Li2HfZr3N6 [Cm] | r2SCAN | volume: 11.8 Å3/atom
Sr2ZrNi3Sb4 [P-4m2] | MACE-MPA-0 (machine-learned potential) | volume: 22.7 Å3/atom
HfZr7C4As [R3m] | PBEsol (remark: without LO-TO splitting) | highest Γ-point phonon frequency: 609 cm⁻¹
Rb2MnFeC6N6 [Fm-3m], +1% uniaxial strain along [111] | PBEsol | N(E) within ~0.4 eV of EF: 0.265 states/eV per atom | spin polarization near the Fermi level: -91.15 % | maximum site-projected spin moment: 0.802 μ_B | strain energy: 0.059 meV per atom | σ_uniaxial (tensile > 0): 0.121 GPa
Ba2CaSe3 [P-3m1] | PBEsol | compression modulus: 43 GPa
Gd2CuO4 [I4/mmm], -1.6% uniaxial strain along [100] | PBEsol | net magnetic moment μ: 2.00 Bohr magnetons per atom
Ga4AlSb5 [Cm] | PBEsol (remark: doubtful: it relaxed to a cell whose proportions differ from the given one's by over 8%) | volume: 28.7 Å3/atom
Gd2SbO2 [I4/mmm], on the lattice of Sc2SbO2 | PBEsol | net magnetic moment μ: 2.78 Bohr magnetons per atom
BeNa2GeS4 [I-4] | HSE06 | calculated lowest direct bandgap: 4.220 eV | median energy of optical transitions: 7.728 eV
TiVMo2N2 [Amm2] | SCAN+rVV10 | N(E) within ~0.2 eV of EF: 0.583 states/eV per atom
Fe2Pt3Pd7 [C2/m], +5.4% shear strain between [010] and [100] | HSE06 | calculated E_gap: 0.00 eV
MnFe3Co [I4mm] | PBEsol | volume: 10.9 Å3/atom